| crystal | symmetry | functional | remark | Debye characteristic temperature from elastic data [K] |
|---|---|---|---|---|
| ordered Al0.5In0.5P | P-4m2, No. 115 | GFN1-xTB (tight binding) | - | 327.7 |
| ordered Ga0.8Al0.2Sb | Imm2, No. 44 | DFT (PBE) | - | 253.3 |
| HfWO5 | Cc, No. 9 | CHGNet 0.3.0+D3(BJ) (machine-learned potential) | - | 348.4 |
| TiCrC2 | R-3m, No. 166 | DFT (PBE) | doubtful | 932.8 |
| L12 NiPd3 | - | DFT (PBEsol) | - | 342.8 |
| ZrTi2N3 | Immm | DFT (PBE) | - | 779.3 |
| ScInN2 | P4/mmm | DFT (PBE) | - | 602.3 |
| SiGe3 | P-4m2 | DFT (LDA) | - | 415.2 |
| zinc-blende Sn0.5Si0.5 | - | DFT (PBE) | - | 317.8 |
| TiGe2O6 | C2, No. 5 | MACE-MPA-0 (machine-learned potential) | - | 318.4 |
| Cs2Pb2IBr5 | I4/mmm | PET-OMAD-S+D3(BJ) (machine-learned potential) | - | 129.1 |
| Sc2Al3In3O12 | R3, No. 146 | MACE-MPA-0 (machine-learned potential) | - | 586.9 |
| Sc4Au4Sn3Ge | P-43m, No. 215 | DFT (r2SCAN) | - | 282.6 |
| PdNiGe | Amm2 | DFT (PBE) | - | 294.1 |
| Y2ScAlN4 | P2/m, No. 10 | DFT (PBE) | - | 650.2 |
| Cs2SnICl5 | I4mm, No. 107 | PET-OMat-S (machine-learned potential) | - | 111.2 |